Simulation summary

compound & system & theory & remark & result \\
\hline
the reaction Ti(NH3)Br3* → TiBr3* + NH3* on N/Ti-terminated TiN(100) & - & harmonic transition-state theory on optB88-vdW//rev-vdW-DF2 & the same calculation in rev-vdW-DF2 missed its lab check on barriers; a lower minimum than the products' lies just after the saddle & log₁₀(k_−1/s⁻¹), reverse step, per site with θ = 1 for each reacting adsorbate, T = 300 °C 8.2 \\
elementary step HCOOH* → HCOO* + H* on CO-covered Rh(111) with 9.9 preadsorbed CO per nm² & in-plane cell area 1.01 nm² & harmonic transition-state theory on RPBE//rev-vdW-DF2 & the barrier may be too high, as the path starts above the reactants' lowest state & log₁₀(k_−1/s⁻¹), reverse step, per site with θ = 1 for each reacting adsorbate, T = 300 °C 9.5 \\
the reaction cyclo[BBB]* → BBB* on Ir(111) & - & harmonic transition-state theory on r2SCAN+rVV10//rev-vdW-DF2 & the same calculation in rev-vdW-DF2 missed its lab check on barriers; no saddle, as the path falls straight to the products; a reactant or product has no intact minimum & log10(k_rev/s⁻¹) at 300 °C 2.7 \\
elementary step HCOOH* → CHOH* + O* on CO-covered Ru(0001) with 5.9 preadsorbed CO per nm² & in-plane cell area 1.02 nm² & harmonic transition-state theory on rev-vdW-DF2 & this method missed its lab check on clean surfaces' barriers; an adsorbed state may be short-lived & log₁₀(k_−1/s⁻¹), reverse step, per site with θ = 1 for each reacting adsorbate, T = 300 °C 0.6 \\